compound & symmetry & functional & calculated band gap [eV] \\
\hline
hexagonal Cu1 La3 Mg3 Pt2 & P$\bar{6}$2m & r²SCAN & 0.00 \\
Na2CePa2Se6 & C2/m & HSE06 & 0.00 \\
orthorhombic Ga1 Sc1 Si1 Zn1 & Pmmm & r²SCAN & 0.00 \\
AgTa3O8 & P21/c & HSE06 & 3.78 \\
rhombohedral Ac2 Br1 Ni2 & R$\bar{3}$m & r²SCAN+rVV10 & 0.00 \\
Ba4PdBi2Sb2 & C2/m & HSE06 & 0.46 \\
trigonal Cr1 Cs1 F6 Mg1 & P312 & HSE06 & 5.92 \\
monoclinic Mn1 Nb1 S4 & C2/m & HSE06 & 0.00 \\
monoclinic O10 Si3 Sr1 Y2 & P2$_{1}$/m & HSE06 & 6.45 \\
orthorhombic K1 O8 Sb1 V2 & Pnma & HSE06 & 4.57 \\
rhombohedral Bi1 Ca2 In1 O6 & R$\bar{3}$ & HSE06 & 2.40 \\
monoclinic Ga2 Li1 O6 Sb1 & C2/c & HSE06 & 3.84 \\
monoclinic Ni1 P1 Ti1 & P2$_{1}$/m & r²SCAN & 0.00 \\
monoclinic Ba1 Br4 Pu1 & C2/c & HSE06 & 1.33 \\
Ba2InO4 & I4/mmm & HSE06 & 0.00 \\
orthorhombic Fe1 Rb1 S4 U2 & Cmcm & HSE06 & 0.17 \\